compound & symmetry & system & method & result & experiment \\
\hline
(10$\bar{1}$0)-oriented L11 CuPt surface & R$\bar{3}$m, #166 & 4.7 Å thick film & PBE & near-Fermi-level density of states (DOS, window half-width ≈ 0.2 eV) 0.910 states/eV per atom & - \\
Hg$_{5}$Cd$_{2}$Te$_{7}$ & R3m, #160 & point defect In$_\text{Hg}$ (site 3 of 5), doped with 6.67% indium & PBEsol & a-axis length 4.619 Å; average of the 4 shortest interatomic distances from the doping site 2.845 Å; volumetric strain based on volume per atom 0.719 % & - \\
(100)-oriented AgKTe surface & P4/nmm, #129 & 9.4 Å thick film & PBEsol & calculated band gap 0.9 eV & - \\
(111)-oriented bcc indium surface & - & 6.6 Å thick film & PBE & vacuum work function 3.8 eV & In (tetragonal, I4/mmm): work function 4.12 eV \\
ferroelectric LiNbO3 & R3c & (11-20) surface, 10.3 Å film & PBEsol & E$_{vac}$ − E$_{CBM}$ 3.9 eV & LiNbO3 (R3c): electron affinity 1.5 eV \\
IrTe2 & P-3m1 & (10-11) surface, 8.6 Å film & LDA+SOC & near-Fermi-level density of states (DOS, window half-width ≈ 0.2 eV) 0.681 states/eV per atom & - \\
ordered Ba$_{0.5}$Sr$_{0.5}$Zr$_{0.5}$Ti$_{0.5}$O$_{3}$ & F$\bar{4}$3m, #216 & - & PBEsol & Voigt–Reuss–Hill shear modulus 100.6 GPa; Hill-averaged Young's modulus 252.9 GPa; maximum phonon frequency at Γ (simulation cell) 809.9 1/cm; Poisson's ratio ν$_{H}$ in the Hill approximation 0.257; longitudinal sound speed in the polycrystalline material 7.293 km/s; S-wave velocity of the polycrystalline material 4.174 km/s & - \\
(110)-oriented Fe$_{3}$Pd surface & Fm$\bar{3}$m, #225 & 4.1 Å thick film & PBE & near-Fermi-level density of states (DOS, window half-width ≈ 0.2 eV) 0.945 states/eV per atom; electron spin polarization in an energy window around E$_{F}$ -64.23 %; maximum local spin moment 2.996 Bohr magnetons & - \\